DFT results

formula	space group	theory	result	expt.
Li4RuRhSi3	Imm2, no. 44	r2SCAN	mass density 3.68 g/cm^3; signed distance to the hull of all other phases (positive above) 258 meV/atom; atomization energy per atom 3.84 eV per atom; total density of states (TDOS) at EF 0.25 per eV per atom	-
ZnHfF6	Fm-3m, no. 225	r2SCAN	mass density 4.59 g/cm^3; signed distance to the hull of all other phases (positive above) 14 meV/atom; atomization energy per atom 5.14 eV per atom	-
half-Heusler ZrPdSn	-	r2SCAN+rVV10	mass density 8.26 g/cm^3; signed distance to the hull of all other phases (positive above) -142 meV/atom; atomization energy per atom 5.50 eV per atom	density 8.32 g/cm³ (AgAsMg type, powder, X-ray density)
Ca3BiBr3	Pm-3m, no. 221	r2SCAN+rVV10	mass density 4.14 g/cm^3; signed distance to the hull of all other phases (positive above) 19 meV/atom; atomization energy per atom 3.81 eV per atom	-
CsVB2O6	Cc, no. 9	r2SCAN	mass density 3.45 g/cm^3; signed distance to the hull of all other phases (positive above) 31 meV/atom; atomization energy per atom 6.00 eV per atom	-
YPd3H	P63/mmc	r2SCAN	mass density 9.35 g/cm^3; signed distance to the hull of all other phases (positive above) -25 meV/atom; atomization energy per atom 4.51 eV per atom; total density of states (TDOS) at EF 0.20 per eV per atom	-
CsAu3S2	P-3m1, no. 164	r2SCAN+rVV10	mass density 7.84 g/cm^3; signed distance to the hull of all other phases (positive above) -30 meV/atom; atomization energy per atom 3.58 eV per atom	-
Ba2InO3Br	P4/nmm, no. 129	r2SCAN	mass density 6.06 g/cm^3; signed distance to the hull of all other phases (positive above) -23 meV/atom; atomization energy per atom 4.82 eV per atom	-